Computed values

Q: What does DFT-r2SCAN give for interstitial F at the NiAl(110)/N-terminated wurtzite AlN(000-1) coincidence interface (one solute atom per 0.93 nm², matched at 8:11 surface cells, rotated by 12.4°, AlN strained by 3.7% and -2.7%) (remark: not checked against measurements; an idealized interface, with no sites tried inside the AlN)?
A: The interstitial segregation energy from bulk NiAl at the lowest-energy segregation site (negative if exothermic) is -3.78 eV.